Calculated properties

derived from AMSET without the carriers' screening of phonons (r2SCAN's bands fitted to HSE06's, with spin-orbit coupling), and from the phonons' Boltzmann equation (r2SCAN+rVV10) gives chalcopyrite CuAlS2 (space group I-42d) a peak figure of merit with electrons at 600 K for the lattice scaled from 300 K of 0.3.
r²SCAN gives Mg2InSbN4 (space group Pmn21) a shear modulus of 64 GPa and a Young's modulus of 166 GPa.
r²SCAN gives the (100) surface of Ca3Ga2N4 (space group C2/c) a surface energy of 1.11 J/m².
r2SCAN, from the optical spectrum predicts that Sr4Ag3Zn (space group Pmm2) has a plasma energy of the free electrons of 3.65 eV.